Task: estimate the r2SCAN meta-GGA result for Nb2CSn MAX phase (space group P63/mmc).
Answer: V/N 15.9 A^3/atom